DFT results

We ran r2SCAN+rVV10 on tetragonal Co₂Al₃ (space group No. 139) and found that its formation energy is -0.45 eV per atom.

When tetragonal Ba₁₂Al₁₄O₃₃ (space group No. 82) is calculated with r2SCAN, the formation energy is -3.20 eV per atom.

We ran r2SCAN on tetragonal Nb₂Co (space group No. 140) and found that its formation energy is -0.09 eV per atom.

When trigonal Mg₂Al₇ (space group No. 162) is calculated with r2SCAN, the formation energy is 0.03 eV per atom.